Simulation summary

When Rb2LiLuF6 [Fm-3m] is calculated with r2SCAN0, the volume is 15.0 Å3/atom.